Calculated properties

[DFT (LDA)] ZrCu2Te3 (space group C2/m), Br substituting for Te (BrTe) (next to 2 Cu and 2 Zr), 1 in 12 (remark: doubtful: it includes the strain energy of another functional's geometry): ΔE_sub = -0.43 eV
[DFT-PBEsol] PdPt3Ca2Si4 (space group C222), neutral interstitial Pt (Pt_i), 30-atom cell: density of states within about 0.4 eV of the Fermi energy = 0.414 states/eV per atom
[DFT-PBEsol] AgPdSr2 (space group P4/mmm): computed band gap = 0.00 eV
[PET-OMat-S (machine-learned potential)] GaNi2Ti2 (space group P4/mbm), neutral Ti antisite on the Ga site (TiGa), 30-atom cell, from the pure elements: formation energy E_f = 0.95 eV
[DFT-HSE06] L12 SnPt3 (space group Pm-3m), Pd substituting for Sn (PdSn), 1 in 8: density of states within about 0.4 eV of the Fermi energy = 0.464 states/eV per atom
[r2SCAN+D4] Cd4ZnSeTe4 (space group Cm), (010) surface, 6.7 Å film: ionization potential = 5.57 eV
[DFT-r2SCAN] In3Hf12Mg (space group P4/mmm), Zr substituting for Hf (ZrHf) (site 4 of 5), 8.33% Zr: cell parameter a = 4.421 Å, c-axis lattice parameter = 17.68 Å, mean dopant–neighbour distance over the 12 closest atoms = 3.135 Å, change in cell volume per atom = 0.316 %
[rVV10] BaSbSe2F (space group P21/c), Rb substituting for Ba (RbBa), 1 in 8: ΔE_sub = 3.56 eV